interstitial B hopping along the Σ3 (111)[1-10] symmetric tilt grain boundary in RhAl with the CsCl structure; DFT-PBEsol (remark: not checked against measurements); segregation energy relative to the same defect in bulk RhAl (negative = favourable) -3.32 eV